First-principles data

DFT-r2SCAN predicts that Li$_{3}$Nb$_{3}$Mo$_{4}$B$_{20}$ (space group P2/m, #10) has a volume of 9 Å^3/atom.
DFT-r2SCAN gives MgMn2Pd3 (space group P2/m) a mass per unit volume of 8.34 g cm⁻³, an energy above the convex hull of competing phases of 9 meV per atom, an atomisation energy per atom of 4.00 eV atom⁻¹ and a DOS at E$_{F}$ of 0.18 per eV per atom.
Experiment gives ZnSiP2 (I-42d) a formation enthalpy of -123.9 kJ/mol. DFT-r2SCAN predicts that ZnSiP$_{2}$ (space group P$\bar{4}$m2, #115) has a ΔH$_{f}$ of -0.4 eV atom⁻¹.
PBEsol+DMFT at 600 K with a fixed double counting gives Zr10MoBi5 (space group I422) a relative DMFT spectral weight of the magnetic ions at the poorer gap edge (taken as 0 for no gap or a gap set by a wide band) of 0.00 %.
r2SCAN+rVV10 gives Tl$_{2}$ZnSnTe$_{4}$ (space group I$\bar{4}$2m, #121) a computed E$_{g}$ (direct) of 0.69 eV.
DFT-r2SCAN predicts that NaV$_{4}$O$_{8}$ (space group I$\bar{4}$, #82) has a net magnetic moment μ of 0.4 μ_B/atom.
r2SCAN+rVV10 predicts that ErYSeO$_{6}$ (space group P312, #149) has a volume of 13 Å^3/atom.
r2SCAN+U gives Cu$_{2}$MnTiO$_{6}$ (space group P2/m, #10) (remark: the magnetic order is undecided) a net magnetic moment μ of 0.0 μ_B/atom.
DFT-r2SCAN gives Mn$_{8}$Si (space group R$\bar{3}$, #148) a highest magnetic moment on any atom of 3.79 μ_B, a saturation magnetisation μ_0M_s of 0.32 T, an unsigned degree of spin polarisation at E$_{F}$ of 20 % and an energy advantage of parallel spin alignment over the best alternative arrangement of -177 meV per magnetic atom.
DFT-r2SCAN predicts that KZn2Po2 (space group P1) has a net magnetic moment μ of 0.0 μ_B/atom.
PET-MAD, harmonic, on a structure that the potential relaxed and DFT didn't gives Ba2Ge2Bi (space group C2/m) a minimum optical mode frequency at Γ from a machine-learning force field (MLFF, imaginary modes negative) of 40 cm⁻¹, a highest Γ-point phonon frequency without LO-TO splitting (machine-learning potential) of 220 cm⁻¹, a lowest phonon frequency at cell-doubling wavevectors from a machine-learning potential (negative if imaginary) of 23 cm⁻¹, a wavenumber of the largest imaginary mode from a machine-learned force field (written as negative, 0 if absent) of 0 cm⁻¹, a highest phonon frequency from a machine-learned interatomic potential of 222 cm⁻¹ and a ⟨ω$_{ph}$⟩ (ML potential) of 96 cm⁻¹.
DFT-r2SCAN predicts that YAl$_{4}$N$_{5}$ (space group Pmn2$_{1}$, #31) has a computed bandgap energy of 0.7 eV.
HSE06 fit to orders, Monte Carlo gives MnNH·NH3 (space group P21/c) (transition: Néel) a T_N (HSE06, fit to magnetic configurations) of 955 K.
r2SCAN+rVV10 gives Cr2SnBi (space group P-6m2) a volume of 22 Å^3/atom.
DFT-r2SCAN predicts that DyZr$_{3}$N$_{2}$ (space group P2$_{1}$/c, #14) has a volume of 17 Å^3/atom.
r2SCAN+rVV10 gives Co$_{2}$NiCu$_{3}$As$_{3}$ (space group C2/m, #12) a mass per unit volume of 8.58 g cm⁻³, an energy above the convex hull of competing phases of 45 meV per atom, an atomisation energy per atom of 4.19 eV atom⁻¹ and a DOS at E$_{F}$ of 0.40 per eV per atom.
r2SCAN+U predicts that FeScRuO5 (space group Cmc21) has a net magnetic moment μ of 0.0 μ_B/atom.
DFT-r2SCAN gives Ca$_{4}$VO$_{5}$ (space group R$\bar{3}$m, #166) (bands: r2scan) a frontier d-electron bandwidth W of 1.47 eV, a largest transfer integral within the frontier d-band manifold of 0.254 eV and a spread of the on-site energies of the frontier d orbitals of 0.06 eV.
DFT-r2SCAN gives CuIn$_{2}$Ge$_{2}$N$_{5}$ (space group Pbcn, #60) a net magnetic moment μ of 0.0 μ_B/atom.
r2SCAN+rVV10 gives the (10$\bar{1}$1) surface plane of YZn$_{2}$AlSe$_{5}$ (space group R3m, #160) a surface formation energy of 0.5 J/m^2.
r2SCAN+rVV10 predicts that MgIn$_{2}$SnO$_{6}$ (space group Pna2$_{1}$, #33) has a net magnetic moment μ of 0.0 μ_B/atom.
DFT-r2SCAN gives W$_{3}$SiN$_{5}$ (space group R3m, #160) a ΔH$_{f}$ of -0.6 eV atom⁻¹.
r2SCAN+rVV10 predicts that Cd$_{2}$PCl (space group P$\bar{4}$m2, #115) has a volume of 27 Å^3/atom.
DFT-HSE06 gives Al$_{2}$GeO$_{5}$ (space group Cmcm, #63) a Young's modulus E from the HSE06 hybrid functional of 279 GPa, an elastic shear modulus μ at the HSE06 level of 108 GPa, a B (HSE06) of 220 GPa and a Young's modulus E in the stiffest crystallographic direction of 391 GPa.